r²SCAN gives a neutral missing Ge atom in Al3 Cu1 Ge2 Zr3 [P-62m] (27-atom cell) a mean outward NN displacement Δr around the defect of -0.057 angstrom and a maximum atomic displacement in the host lattice of 0.096 angstrom.
r²SCAN gives a neutral Sb-on-Bi antisite in Li2BiSbTe4 [P2/m] (32-atom cell) a mean outward NN displacement Δr around the defect of -0.052 angstrom and a maximum atomic displacement in the host lattice of 0.058 angstrom.
r²SCAN gives a neutral As-on-Al antisite (next to 4 As) in Al2 As3 In3 P2 [Imm2] (30-atom cell) a mean outward NN displacement Δr around the defect of 0.140 angstrom and a maximum atomic displacement in the host lattice of 0.153 angstrom.
r²SCAN predicts that a neutral Al-on-La antisite in LaPtAlSi2 [I4mm] (45-atom cell) has a mean outward NN displacement Δr around the defect of -0.023 angstrom and a maximum atomic displacement in the host lattice of 0.217 angstrom.